Computed values

- TiVO4 in I-4m2, +1.5% biaxial strain in the (001) plane, other dimensions held: LAK magnetization M 0.17 Bohr magnetons per atom
- hexagonal AlRu<sub>3</sub>YSb in #187: vdW-DF-C09 magnetization M 0.06 Bohr magnetons per atom
- tetragonal AgEuSF in #129: PBEsol+SOC magnetization M 1.72 Bohr magnetons per atom
- tetragonal Pd<sub>2</sub>RhFe in #123: r2SCAN magnetization M 1.25 Bohr magnetons per atom